aluminum antimonide (AlSb) (F-43m, No. 216), oxygen on the antimony sublattice at the Sb-core 90° Shockley partial dislocation, Burgers vector 1/6⟨112⟩, line along ⟨110⟩, glide plane (111), core structure: glide set, with the double-period reconstruction, one defect per 17.5 Å of line / HSE06 on r2SCAN geometries (remark: the same calculation in r2SCAN missed its lab check in Si; includes the potential of a charged line, which depends on the cell) / defect–dislocation binding energy at EF = EV + 0.31 eV, positive for attraction 1.55 eV / defect–dislocation binding energy at EF = EV + 1.01 eV, positive for attraction 2.40 eV
SiCl4* → SiCl3* + Cl* on Ni/Si-terminated NiSi(111) with 1.9 Cp/nm² preadsorbed, lateral cell area: 1.54 nm² / r2SCAN+rVV10//rev-vdW-DF2 (remark: the same calculation in rev-vdW-DF2 missed its lab check on clean surfaces' barriers; the saddle is mainly another motion than the bond's breaking; the clean surface's cell may differ in width) / ETS(covered) − ETS(clean), both relative to the gas phase -0.18 eV
W (Pm-3n, No. 223), Rh_i migration / PBEsol on r2SCAN geometries (remark: the same calculation in r2SCAN missed its lab check) / maximum saddle-point energy along the path, referenced to the guest atom on a substitutional site 7.17 eV
diamond (C), (Be_C + N_C) complex, charge 0, spin 1/2, about Cs symmetry, nucleus: C with 3 C at 1.50 to 1.53 Å and 1 Be at 1.64 Å, 2.7 Å from the atom with the most spin, mean of 2 alike / r2SCAN on HSE06 geometries / net unpaired spin inside the atomic Voronoi polyhedron 0.065 electrons
beta-Si3N4, (Al_Si + C_Si) complex, overall spin moment 1 μB when the defect charge is 0, 0 μB when it is -1, metastable arrangement when it is -1 / HISS (remark: this method missed its lab check) / trap level Et − Ev (0/−) 2.22 eV / trap depth Ec − Et (0/−) 4.41 eV
bare β-Ga2O3 (010) surface, surface Ga atom (bonded to 5 O; 1.7 Å below the adsorbate-free surface's top heavy atom) beside the adsorbed product of the step Hf(NMe2)4 → Hf(NMe2)3* + NMe2*, surface coverage 0.73 nm⁻² / HSE06 ΔSCF on r2SCAN+rVV10 geometries (remark: its lab check passed, but had no case like this; the surface is metastable, as it has a lower form; the product may have lower forms) / XPS chemical shift of Ga 2p3/2 from the substrate component 0.63 eV
a bilayer of MoSiGeN4 (N-Ge-N-Mo-N-Si-N from the bottom) on MoSi2N4 sliding from AbBcBbA BaAcAaB to AbBcBbA CbBaBbC stacking, sites lettered from the bottom, anions in capitals, strained to a common lattice / HSE06-D3(BJ) on r2SCAN+rVV10 geometries (remark: not checked against measurements) / electrostatic potential step change (top − bottom, in vacuum) -81.0 mV / reversible 2D polarisation P⊥ (half the absolute change in perpendicular dipole moment per unit area) 0.358 pC/m
hydroxylated monoclinic ZrO2(-111), with 4.5 bridging OH per nm², C atom (in C12H10Co2O6; bonded to H, C and 2 Co) of reacted dicobalt hexacarbonyl tert-butylacetylene (rearranged), coverage 0.75 per nm² / PBEsol ΔSCF on r2SCAN+rVV10 geometries (remark: its lab check passed, but had no case like this; other products may be lower) / C 1s BE (vs. E_vac of the adsorbate-free surface, one-point calibration to experiment) 289.77 eV
OH-terminated m-HfO2(-111) (terminal OH: 2.3 nm⁻², bridging OH: 2.3 nm⁻²), Cl atom (bonded to Ge; accepting an H bond from O; one of 3 alike) of intact adsorbed GeCl4, surface coverage 0.76 nm⁻² / HSE06 ΔSCF on r2SCAN+rVV10 geometries (remark: its lab check passed, but had no case like this; at best metastable, as a reacted form is lower) / Cl 2p3/2 BE (vs. E_vac of the adsorbate-free surface, one-point calibration to experiment) 203.55 eV
fluorinated wurtzite ZnO(0001), with 5.6 bridging F per nm², recoil ejection of ZnF from the surface, 6.233 eV recoil along the outward surface normal applied to ZnF as a unit, bridging ligands included, 3 Zn-O, 1 Zn-F and 2 F-Zn surface bonds, Zn 1.10 Å beneath the topmost atom, 1.08 nm² supercell, T = 0 K, single MD trajectory, fragment taken as the kicked atoms with any ligands carried along, less any that detached / r2SCAN molecular dynamics (remark: may be off, as the trajectory didn't conserve energy well) / magnetic moment within the departing fragment's atomic spheres at 198.92 fs 0.00 Bohr magnetons
antipolar o-HfO2 (Pbca) with Ce substituted at 12.5% of the cation sites, coherent with the (001) plane of the polar phase at 0% biaxial strain, in its own most stable orientation, one SQS supercell (Hf28Ce4O64) / r2SCAN+rVV10 (remark: not checked against measurements) / energy above the polar Pca2_1 film -7.9 meV per formula unit
the reaction Ir(acac)3* → Ir(CH3C(O)CC(CH3)O)(acac)2* + H* on Ir(211) precovered with 5.5 CO per nm², 1.82 nm² cell, acac: acetylacetonate / r2SCAN+rVV10//rev-vdW-DF2 (remark: the same calculation in rev-vdW-DF2 missed its lab check on clean surfaces' barriers; any barrier to entering the layer is left out) / saddle-point energy with respect to the gaseous reactant -2.41 eV
In-Ga-O in the amorphous phase (In:Ga at. ratio 2:1), In atom (bonded to 6 O; 3.01 Å from the defect) at an O vacancy with one H 4.3 Å away (charge -1; as H on metal; the missing O was bonded to 2 In and 1 Ga; the metals nearest to the vacant site are In at 1.8 Å, In at 2.0 Å, In at 2.2 Å, In at 2.3 Å and In at 3.8 Å) / HSE06 on r2SCAN geometries (remark: such values missed their lab check, which had only other elements; a learned potential made the glass; it may ionize in a larger cell; metals trap two of the electrons, and in HSE06 such forms are almost never as stable as charge +1) / C_Q (e²qQ/h) of ¹¹⁵In -251 MHz
rutile TiO2 (P4_2/mnm, No. 136), Au_Ti, total magnetization (μB): 0 for q = -1, 1 for q = -2 / r2SCAN meta-GGA (remark: depends on the cell's size; a lower state was found) / configuration coordinate displacement ΔQ for the -1/-2 transition 1.45 amu^½ Å / largest shift in atomic position between the relaxed -1 and -2 charge states 0.13 Å
S at the Σ5 (210)[001] symmetric tilt grain boundary in fcc Au, one solute atom per 0.76 nm² / r2SCAN meta-GGA (remark: only its sign was checked against measurements) / effect of solute on work of separation, per solute atom, Rice-Wang (positive = cohesion-enhancing, negative = embrittling), ground-state solute site on either fracture surface -1.45 eV / W_sep(segregated) − W_sep(clean), solute at the lowest-energy site on either fracture surface -0.31 J/m^2
reaction H2* → 2 H* on Si-terminated MnP-type RhSi(011) (axes b < a < c) precovered with 15.2 H per nm², lateral cell area: 1.58 nm² / rev-vdW-DF2 / TS bond distance of the cleaving H–H bond 1.38 Å / magnitude of the imaginary frequency at the transition state in the rigid-slab approximation 751 1/cm / Q_ads^TS (Bader, net) -0.04 e / change in forward activation energy on including zero-point energy 0.01 eV
molybdenum nitride (MoN) (Pnma, No. 62), B_i, B_N plus the kicked-out N atom, p_B2H6 = p_H2 = 1 bar, competing compounds not considered / PBEsol on rescaled r2SCAN geometries (remark: not checked against measurements; the defect's cell may have distorted, which slightly raises its energy) / log10 of the boron solubility (atoms per host atom) at 100 °C -40.7 / log10 of the boron solubility (atoms per host atom) at 400 °C -20.4 / log10 of the boron solubility (atoms per host atom) at 800 °C -10.8
reaction Ni(CH2CHCH2)(Cp)* → Ni(CH2CHCH2)* + (Cp)* on Si-terminated NiSi2(111) precovered with 5.2 CH2CHCH2 per nm², lateral cell area: 1.15 nm² / rev-vdW-DF2 (remark: this method missed its lab check on clean surfaces' barriers; the surface itself rearranges; the layer rearranges into a lower form than its reference; counts from the reactant's rearranged layer; the top may be too high, as its layer is in a higher form than the reactant's; the search may have missed a lower arrangement of the layer; a lower path may have been missed; only an estimate, as no saddle converged) / energy barrier for the surface reaction from the adsorbed initial state 4.26 eV
solid Cr(C9H10S)(CO)3 (C9H10S has SMILES CC1SCc2ccccc21), molecular crystal, space group P21, 2 formula units per primitive cell / r2SCAN-D4//rev-vdW-DF2 (remark: the same calculation in rev-vdW-DF2 missed its lab check on differences between like compounds) / ΔE_sub (static, no vibrations) 114.3 kJ mol⁻¹ / Δ_subH at 298 K 108.7 kJ mol⁻¹ / D4 contribution to ΔE_sub (static) 61.0 kJ mol⁻¹
LaAlO3 glass, one Ar atom, min.-energy site, 1 cell, d(center–nearest atom) = 1.93 Å in pristine glass, min. contact d(Ar···O) = 2.83 Å / rev-vdW-DF2 on r2SCAN+rVV10 geometries (remark: not checked against measurements; a learned potential made the glass; bonds of the glass change) / binding energy of the dissolved species in the host (free gas as zero, negative if bound) 1.01 eV
alpha-Al2O3 (R-3c), interstitial Ru, charge +1, spin 1/2, about Ci symmetry, nucleus: Al with 6 O at 1.84 to 1.97 Å, 3.67 Å from the atom with the most spin, mean of 2 alike / PBEsol on HSE06 geometries / net unpaired spin inside the atomic Voronoi polyhedron 0.001 electrons
clean GaSb(110), etch step *Ga + *SbH2 + HF(g) → *Ga-F + SbH3(g) (HF turning SbH2 into SbH3; once the site has reacted with 2 HF), A = 1.58 nm² per surface cell / r2SCAN+rVV10 (remark: the reference surface relaxed to a lower form) / zero-point energy contribution to the activation energy from the adsorbed state -0.15 eV / zero-point energy correction to the transition-state energy, relative to the separated reactants -0.06 eV / zero-point energy contribution to the adsorption energy prior to reaction 0.09 eV / zero-point energy correction to the reaction energy, from separated reactants to separated products -0.05 eV
Mo((CH3)3CN)2(N(CH3)2)2 adsorbed on Mo(321) precovered with 3.0 N(CH3)2 per nm², lateral cell area: 1.67 nm² / optB88-vdW//rev-vdW-DF2 (remark: the same calculation in rev-vdW-DF2 missed its lab check on clean surfaces; the program warned about an electronic state; an adsorbed state may be short-lived; it binds differently on the clean surface) / E_ads − E_ads(clean surface), positive if weaker 3.79 eV
Ga-site vacancy close to the interface of SiO2 on the polar GaN faces, 3.9 Å into GaN from interface 2, N-face GaN (000-1) / SiO2, 4-fold N coordination / HSE06 hybrid DFT (remark: one site in one model) / net magnetic moment (spin only) in charge state -2 1 Bohr magnetons / smallest N-N interatomic distance across the vacant site (charge state -2) 3.44 Å / largest Hirshfeld atomic magnetic moment, on N, in charge state -2 0.76 Bohr magnetons